According to r2SCAN+rVV10, the (10-10) surface of AgAlS2 in P3m1 (remark: may be polar) has an E_surf of 0.7 J/m2. According to DFT (r2SCAN), a (0001)-oriented Re₂C surface in P6₃/mmc, hexagonal has an E_surf of 3.7 J/m2. According to r2SCAN+rVV10, a (112̄)-oriented K₂Sb₄S₇ surface in C2/c, monoclinic has an E_surf of 0.3 J/m2. According to DFT (r2SCAN), a (101)-oriented Sr₂Pt₄In₃ surface in Cmce, orthorhombic has an E_surf of 0.9 J/m2. At the DFT (r2SCAN) level, a (001)-oriented La₂FeRhSi₂ surface in P4̄m2, tetragonal shows an E_surf of 0.5 J/m2. At the r2SCAN+rVV10 level, a (102)-oriented ZnSiAsP surface in I2₁2₁2₁, orthorhombic shows an E_surf of 1.0 J/m2. According to DFT (r2SCAN), the (043) surface of Ga2TiO5 in Cmcm has an E_surf of 1.0 J/m2. According to r2SCAN+rVV10, a (101̄0)-oriented B4 MgSe surface has an E_surf of 0.6 J/m2. According to r2SCAN+U, a (112̄0)-oriented MnTiO₃-II surface has an E_surf of 1.3 J/m2. According to DFT (r2SCAN), a (110)-oriented AgCuCdSiSe₄ surface in I4̄, tetragonal has an E_surf of 0.5 J/m2. According to DFT (r2SCAN), a (011̄5)-oriented Nb₂VC₂ surface in R3̄m, rhombohedral has an E_surf of 2.0 J/m2. According to r2SCAN+rVV10, a (112̄0)-oriented ordered SrTe₀.₂₅Se₀.₇₅ surface in R3m, rhombohedral has an E_surf of 0.5 J/m2.